monoclinic Cs2OsO2F4 in C2/m, monoclinic, under uniaxial strain of -1.2% in the [001] direction by GGA-PBEsol (remark: doubtful) -> ⟨ε∞⟩ 2.787, directionally averaged long-wavelength refractive index 1.669
ZnCd3Sb4P4 in P1 by HSEsol -> calculated band gap Eg 0.6 eV
Nb2VSi2 in P4/mbm by GGA-PBEsol -> average DOS within approximately ±0.2 eV of the Fermi level 0.769 states/eV per atom, Hill shear modulus 127.7 GPa, VRH-averaged elastic modulus E 317.3 GPa, C11 355.3 GPa, C12 131.2 GPa, C13 139.7 GPa
orthorhombic RhGaS in Pmn2_1, orthorhombic, [010] axis strained by +2%, remaining dimensions unchanged by PET-MAD-S 1.6 (machine-learned potential) (remark: without LO-TO splitting) -> top zone-centre optical mode 378 cm^-1